Compound  Method  Remark  Result
K(110)/N-terminated TaN(10$\bar{1}$2) (tungsten carbide type) stack  r2SCAN+rVV10  -  interfacial work of separation 1.49 J/m^2; metal–substrate work of adhesion W$_a$ (not exceeding 2σ_metal) 0.26 J/m^2; contact angle (CA) 0 deg; film–substrate separation 0.97 Å
Ru$_2$Si/Si(111) metal-semiconductor junction, with Ca segregated at the interface  DFT-r2SCAN  -  specific interface energy γ$_i$ -0.22 J/m^2
ZrRu(100)/RuIn$_3$(100) contact  r2SCAN+rVV10 with HSE06 band edges  this method failed a lab check: a barrier's change between two metals on one substrate  Schottky barrier Φ$_n$ 0.35 eV; Schottky barrier Φ$_p$ 0.21 eV
monolayer SnSe$_2$ stacked on monolayer WTeSe  r2SCAN+rVV10 with HSE06 band edges  -  CBM of the top layer relative to the bottom layer -1.042 eV
In$_{0.1875}$Ga$_{0.8125}$As$_{0.875}$P$_{0.125}$–Ge heterointerface, strained to Ge (110)  HSE06+SOC  this method failed a lab check: barrier for electrons  CBM of the second layer relative to the first layer 0.074 eV
R-3c Zr3O(10-11) on R-3m RbErS2(10-14)  r2SCAN+rVV10  -  shortest interfacial contact distance 2.61 Å; interface dipole potential step ΔV 1.03 eV
a-Ti$_{0.7}$Sm$_{0.3}$O$_{1.85}$/4H-SiC heterojunction  r2SCAN with hybrid band edges  a learned potential made the glass; 4f levels left out  valence-edge offset (barrier for holes) 1.997 eV
Fm-3m Co2FeAl(100) on Fd-3m ZnGa2O4(100)  r2SCAN+rVV10  -  shortest interfacial contact distance 1.75 Å; interface dipole potential step ΔV -1.93 eV
RhSn on GaP(001)  DFT-r2SCAN  -  specific interface energy γ$_i$ 0.90 J/m^2
Sr(001)/Zr-terminated aluminium diboride-structured ZrB$_2$(0001) stack  r2SCAN+rVV10  -  interfacial work of separation 1.63 J/m^2; metal–substrate work of adhesion W$_a$ (not exceeding 2σ_metal) 0.84 J/m^2; contact angle (CA) 0 deg; film–substrate separation 3.18 Å
ML ZrS$_2$ contacted by Cd(0001)  r2SCAN+rVV10  -  unrelaxed separation energy per unit area 0.620 J/m^2; vertical separation d$_z$ at the interface 2.962 Å; WF of the contact 3.909 eV; ΔE$_{vac}$ on adding the sheet 1.320 eV
a-Y$_{0.9}$Si$_{0.1}$O$_{1.55}$/ML MoS$_2$ heterojunction  DFT-r2SCAN  a learned potential made the glass; this method failed its lab check  ρ (insulator) 4.807 g/cm3; optical dielectric constant of the insulator 3.648
Pm-3m FeCo(110) on Pnma LaInO3(100)  r2SCAN+rVV10  this method failed a lab check: work of separation  interfacial work of separation 2.19 J/m^2
film of PrHg(110) on AgCuS(010)  r2SCAN+rVV10  -  shortest interfacial contact distance 2.66 Å; interface dipole potential step ΔV -1.83 eV
Mo2B on 4H-SiC(0001)  DFT-r2SCAN  -  specific interface energy γ$_i$ 2.49 J/m^2
BL SnPHO$_3$  r2SCAN+rVV10  this method failed a lab check: normal stiffness  normal stiffness 67.3 GPa/nm